compound, system, theory, result
"P42/nmc tetragonal ZrO₂, Gd on 6.25% of cation sites, compensating O vacancies on 1.56% of O sites", "lattice-matched to the polar phase's (111) plane under +1% biaxial strain, own minimum-energy orientation, cation disorder from a single Zr₃₀Gd₂O₆₃ SQS", r2SCAN+rVV10, mean atomic charge of Gd from Bader analysis 2.22 e; mean atomic charge of Zr from Bader analysis 2.69 e; mean atomic charge of O from Bader analysis -1.35 e
antipolar Pbca-Hf₀.₅Zr₀.₅O₂ with 6.25% of the host cations replaced by gadolinium and 1.56% of the oxygen sites left vacant to compensate, "lattice-matched to the polar phase's (111) plane under +3% biaxial strain, own minimum-energy orientation, cation disorder from a single Hf₁₅Zr₁₅Gd₂O₆₃ SQS", r2SCAN+rVV10, mean atomic charge of Gd from Bader analysis 2.22 e; mean atomic charge of Hf from Bader analysis 2.73 e; mean atomic charge of Zr from Bader analysis 2.68 e; mean atomic charge of O from Bader analysis -1.36 e